## β-Ga2O3 (C2/m, #12), Ga-site Rh, charge +2, spin 1, on the Ga site with 6 O at a mean 2.00 Å, about Cs symmetry
r2SCAN on HSE06 geometries results
net spin on all the Ga atoms: 0.00 electrons
net spin on all the O atoms: 1.00 electrons
net spin on all the Rh atoms: 0.99 electrons